Simulation summary

[rev-vdW-DF2] Co(CH2CHCH2)(CO)3* → Co(CH2CHCH2)(CO)2* + CO* on Co/Si-terminated CoSi2(110) (remark: DFT didn't follow the whole path): Co–C distance in the transition state, breaking bond = 1.81 Å, TS imaginary mode frequency with a frozen slab (absolute value) = 52 cm⁻¹, total net Bader charge of the adsorbed species in the TS geometry = 0.00 e, ZPE correction to the forward barrier = -0.01 eV
[HSE] O vacancy near the interface of orthorhombic Hf0.5Zr0.5O2(100) on amorphous Al2O3, o-Hf0.5Zr0.5O2, 5.9 Å from interface 1, 1×Hf + 2×Zr coordination (remark: one site in one model; the defect moves or rebonds away from this site; this method missed its lab check; includes rebonding): ΔQ = (Σ m_i ΔR_i²)^½ between charge states +2 and 0 = 13.8 amu^½ Å
[DD-RSH-CAM] orthorhombic germanium selenide, Sc_Ge center (remark: a charge may not be stable; this method missed its lab check): lowest stable net charge = -1 e
[RPBE] Ag at the (11-22)[1-100] symmetric tilt grain boundary in hcp Ru, with 1.06 solute atoms per square nanometre (remark: the same calculation in r2SCAN missed its lab check): min. E_seg, E(most stable segregation site) − E(most stable site in bulk Ru) = -0.45 eV
[HSE] N_O near the a-Al2O3/a-InGa3Zn2O8 interface, 2.5 Å deep in the a-InGa3Zn2O8 layer measured from interface 1, bonded to 2 Ga and 2 Zn (remark: one site in one model; this method missed its lab check): a_iso (14N, atom with the most spin, q = 0) = 31.1 MHz
[HSE] ferroelectric orthorhombic hafnium oxide, Ti_Hf-V_O associate, charge -2, spin 1, on the O site with 4 Hf at a mean 2.18 Å, about C1 symmetry, nucleus: Hf with 7 O at 2.05 to 2.23 Å, 3.5 Å from the atom with the most spin (remark: hardly checked against measurements for such a metal; the electron may be partly the host's own; the isotropic part lacks core polarization): ¹⁷⁷Hf isotropic hyperfine parameter a_iso = 5.01 MHz, ¹⁷⁷Hf anisotropic hyperfine parameter b (A∥ = a + 2b) = -0.15 MHz
[r2SCAN+rVV10] amorphous InGaZnO4 with 6.9 OH/nm², band of the Ga-O stretch of OH bonded to Ga (mixed with the rock of CH3 bonded to Ga; the higher in wavenumber of 2 such; one mode per cell) at the reacting site before the step O-GaMe2* + H2O → O-GaMe(OH)* + CH4 (earlier: GaMe3 binds at O-H and loses Me as CH4), 1.2 nm² surface cell (remark: such values missed their lab check in r2SCAN+rVV10; one small patch, and a learned potential made the glass): harmonic normal-mode frequency = 693 cm⁻¹
[r²SCAN] V_O–N complex (2 N in place of 2 O next to the vacancy) near the a-SiO2/a-InGaZnO4 interface in model 2, 2.3 Å into the a-InGaZnO4 from interface 1 (remark: one site in one model; one charge is only metastable; the glass itself may hold the carrier; involves a charge at which two N have bonded as N2 or its anion; the defect moves or rebonds away from this site; includes a wider rearrangement of the stack; an unsure charge correction; its depth differs with its charge; the same calculation in HSE06 missed its lab check): trap energy E_T − E_V for the +5/0 transition, with respect to the a-InGaZnO4 valence band = 1.65 eV
[r2SCAN with HSE06 band edges] cubic scandium oxide [Ia-3], Pb_Sc center, site 8a, first coordination shell 6 × O, average site–O distance 2.12 Å (remark: spin-orbit coupling matters here, and is left out; the host's gap may be too narrow; this method missed its lab check): transition level ε(+1/-1) measured from the VBM = 2.85 eV, transition level ε(+1/-1) measured down from the CBM = 2.84 eV
[r2SCAN on HSE06 geometries] 2H-aluminum nitride, Sc_Al-V_N associate, charge 0, spin 1/2, about Cs symmetry, nucleus: N with 4 Al at 1.89 to 1.92 Å, 3.58 Å from the atom with the most spin, mean of 2 alike (remark: in a test radical the isotropic part was over 25% off the all-electron value): ¹⁴N isotropic hyperfine coupling constant = 5.93 MHz, dipolar hyperfine coupling T of ¹⁴N (A∥ = A_iso + 2T) = 0.71 MHz
[r2SCAN-D4/SMD//B3LYP-D4 with no outer waters] the aqueous conversion of [Ta(C6H4O2)2(OH)(H2O)2] (pentagonal bipyramidal, singlet, ligand bound by 4 phenolic O) to [Ta(C6H4O2)(C6H5O2)(OH)2(H2O)] (octahedral, singlet, ligand bound by 3 phenolic O, protonated at phenolic O), balanced by liquid water; ligand, in any protonation state: catecholate (remark: not checked against measurements): standard free energy change ΔG° at 25 °C = -1.4 kJ/mol
[r2SCAN+rVV10] anatase TiO2 co-doped with 1 Er substituting for Ti and 1 interstitial H per 16 formula units, most stable configuration found, stress-free, Pm symmetry (remark: not checked against measurements): average Ti–ligand bond length = 1.945 Å, Ti-site ECoN = 5.8, average Er–ligand bond length = 2.157 Å, Er-site ECoN = 5.9, average H–ligand bond length = 0.973 Å, H-site ECoN = 1
[PBEsol ΔSCF on r2SCAN+rVV10 geometries] clean bixbyite In2O3(111) surface, Mo atom (bonded to 6 F, and to O of the surface) of intact adsorbed MoF6, adsorbed at a surface density of 0.56 × 10¹⁴ per cm² (remark: its lab check passed, but had no case like this; partly dissociated, with a bond stretched by over 18%; its calibration, in a metal, may not carry over; at best metastable, as a reacted form is lower; a bond of the surface opens; less sure, as electrons probably drifted into a level that the hole pulls down; functionals disagree widely; less sure for a transition metal in a compound): BE(Mo 3d5/2) relative to E_vac of the surface prior to adsorption (single-line experimental calibration) = 238.52 eV
[LAK on r2SCAN geometries] a-InGaZnO (In:Ga:Zn = 3:1:1), O atom (bonded to 2 In and 1 Ga; 2.52 Å from the defect) at an O vacancy holding two H (charge +2; as one H on metal and a hydroxyl; the missing O was bonded to 4 In; nearest metals In at 2.1 Å, In at 2.5 Å, In at 2.6 Å, In at 3.1 Å and In at 3.7 Å) (remark: such values missed their lab check; a learned potential made the glass): nuclear quadrupole coupling constant C_Q of ¹⁷O = 5.06 MHz
[r2SCAN+rVV10] normal Si-O bond close to the Si(001)/SiO2 interface, 0.7 Å into the amorphous SiO2 from interface 1, total charge 0, reaction: among the atoms of Si-O + HF, a step that breaks F-H and forms Si-F and O-H (remark: one path at one site in one model; a more direct path may be much lower; the reactants have a lower arrangement; not checked against measurements): E_TS − E_IS = 0.94 eV
[DD-RSH-CAM] trigonal lithium niobate, Re_Li center: Re–O nearest-neighbour bond length for charge +6 = 1.76 Å, off-centre displacement of the Re atom at charge +6 = 0.15 Å, Re–O nearest-neighbour bond length for charge +5 = 1.75 Å, off-centre displacement of the Re atom at charge +5 = 0.16 Å, Re–O nearest-neighbour bond length for charge +4 = 1.85 Å, off-centre displacement of the Re atom at charge +4 = 0.18 Å
[r²SCAN] TiSi2 (titanium disilicide) [Cmcm], Mo diffusing by the vacancy mechanism, on the Ti site, paired with a V_Ti, axes a < c < b (remark: this method missed its lab check): E_a for diffusion at constant c_v = 5.12 eV
[r2SCAN+rVV10] cristobalite-like GeSe2 [I-42d], Rh on Ge's site (remark: this charge state isn't settled): Bader charge on Rh for defect charge state q = -1 = 0.26 e
[RPBE] a single Mn adatom on Ag(111) under 3% of biaxial tension (remark: not checked against measurements): activation energy for adatom hopping along the easiest direction = 0.036 eV
[r²SCAN] amorphous In-Ga oxide (In:Ga = 2:1), O atom (bonded to 3 In and 1 Ga; 3.20 Å from the defect) at an O vacancy with one H 4.4 Å away (charge +1; as H on metal; the missing O was bonded to 1 In and 2 Ga; the metals nearest to the vacant site are Ga at 2.1 Å, Ga at 2.5 Å, In at 2.7 Å, In at 3.1 Å and Ga at 3.2 Å) (remark: such values missed their lab check; a learned potential made the glass): nuclear quadrupole coupling constant C_Q of ¹⁷O = -3.00 MHz, EFG asymmetry parameter η = 0.51
[r2SCAN+rVV10] NH2/NH-terminated β-Si3N4(0001) (6.0 and 6.0 nm⁻², respectively), reaction N-SiH2(NEt2)* + N2H4 → N-SiH2(NHNH2)* + HNEt2 (co-reactant's ligand exchange; following N-H* + SiH2(NEt2)2 → N-SiH2(NEt2)* + HNEt2; the grafted Si is bonded to one NH of the surface), cell area 1.50 nm² (remark: not checked against measurements): reactant adsorption energy (negative if bound) = -0.47 eV, reaction energy after byproduct desorption, relative to the separated reactants = -0.04 eV, E(adsorbed products before desorption) − E(separated reactants) = -0.35 eV, desorption energy of the gaseous byproduct = 0.32 eV
[rev-vdW-DF2] Ir(111) with 0.25 ML of O in fcc hollows, (2×2), band of the C-C stretch of CH bonded to two C and Ru (the lower in wavenumber of 2 such; one mode per cell) at the reacting site after the step RuCp2 → Ru(C5H5)* + C5H5*, 1.0 nm² surface cell (remark: such values missed their lab check in r2SCAN+rVV10; the product may have lower forms): harmonic normal-mode frequency = 1102 cm⁻¹
[ωB97X-D3(BJ)] the gas-phase protolysis Al(CH3CH(CH3)O)(CH3)2 + CH3SH → Al(CH3S)(CH3)2 + CH3CH(CH3)OH: Al–O bond distance (reacting bond, first reactant) = 1.70 Å, BO_Mayer(Al–O) of the reacting bond in reactant 1 = 1.14, atomic charge of Al in the first reactant from Hirshfeld population analysis = 0.61 e, bond distance d(H–S) (reactant 2, reacting bond) = 1.34 Å, BO_Mayer(H–S) of the reacting bond in reactant 2 = 0.98
[PBEsol ΔSCF on r2SCAN+rVV10 geometries] clean (110) surface of In0.5Ga0.5As, N atom (bonded to 2 C and Si, and to In of the surface) of intact adsorbed SiMe2(NMe2)2, adsorbed at a surface density of 0.69 × 10¹⁴ per cm² (remark: not checked against measurements; the alloy is an ordered stand-in): change in N 1s binding energy from that of N bonded to one Si and 2 C in bis(dimethylamino)dimethylsilane vapour = 0.27 eV
[r2SCAN on r2SCAN+rVV10 geometries] borophosphosilicate glass with three B and two P to 14 Si (modelled as Si28B6P4O75), reaction P-O + CH3OH → P-OCH3 + H-O of one molecule with one P-O bond, at one 1.58 Å bond picked for a low transition state, with the attacked P bonded to 4 O, and the leaving O to 1 P and 1 Si at an angle of 137° to the bond (remark: the same calculation in r2SCAN+rVV10 missed its lab check on reaction energies; the glass is a bond-switching model): product-state energy with the free molecule plus empty glass as the zero of energy (negative = more stable) = -0.31 eV
[LDA on rescaled PBEsol geometries] Pt (platinum) [Fm-3m], (7 -1 1) facet, non-reconstructed, misoriented from the (100) plane (remark: not checked against measurements): work function Φ = 5.97 eV
[PBEsol on HSE06 geometries] wurtzite gallium nitride [P63mc], As_N-Zn_Ga associate, charge 0, spin 1/2, about Cs symmetry, nucleus: Zn with 3 N at 1.96 Å and 1 As at 2.37 Å, part of the defect, 2.37 Å from the atom with the most spin: ⁶⁷Zn electric quadrupole coupling e²qQ/h = 49.3 MHz, site spin magnetisation (Voronoi-cell integration) = 0.101 electrons
[r²SCAN] amorphous In-Ga oxide (In:Ga = 1:1), O atom (bonded to 1 In and 2 Ga; 3.11 Å from the defect) at two interstitial H from a split H2 (charge 0; as one H on metal and a hydroxyl; the metals nearest to either H are In at 1.8 Å, Ga at 2.3 Å, In at 2.7 Å, In at 2.7 Å and In at 2.8 Å) (remark: such values missed their lab check; a learned potential made the glass): nuclear quadrupole coupling constant C_Q of ¹⁷O = 5.34 MHz, EFG asymmetry parameter η = 0.69
[RPBE on r2SCAN geometries] RuSi (ruthenium monosilicide) [Pm-3m], Sc_Ru center (remark: not checked against measurements; may not be converged with the cell's size): solution energy of Sc relative to bulk Sc and bulk Ru = 1.82 eV
[harmonic transition-state theory on optB88-vdW//rev-vdW-DF2] Ta(CO)2* decomposition to Ta(CO)* and CO* over the N-terminated (10-11) facet of epsilon-TaN (remark: the same calculation in rev-vdW-DF2 missed its lab check on barriers; a lower minimum than the products' lies just after the saddle): log10(k_rev/s⁻¹) at 300 °C, per site at unit coverages = 13.1
[rev-vdW-DF2] adlayer of NiCp on Al-terminated Ni2Al3(10-11), supercell area of 1.93 nm² (remark: not checked against measurements; lies above a mixture of thinner and denser layers in rev-vdW-DF2): adsorbate formation energy averaged over the layer, 4.1 nm⁻², with chemical potentials set by Ni(s), CH4(g) and H2(g) = 4.45 eV
[TASK on r2SCAN+rVV10 geometries] 2H-MoSe2 (P63/mmc) with F on 6.25% of the Se sites (2.0×10²¹ cm⁻³), bulk layered crystal, periodic array of neutral dopants, at the undoped r2SCAN+rVV10 lattice, site symmetry m, no spin-orbit coupling (remark: not checked against measurements; another form is close in energy, and other methods may prefer it): doping-induced valence band edge shift (aligned at the host cores) = -0.036 eV, Bloch spectral weight of the VB edge = 94 %, fraction of the valence band edge state on fluorine = 0.6 %, VBM spin splitting (minority − majority) = 0.068 eV, dopant-induced CB edge shift (host-core reference) = 0.039 eV, Bloch character retained by the conduction band edge = 69 %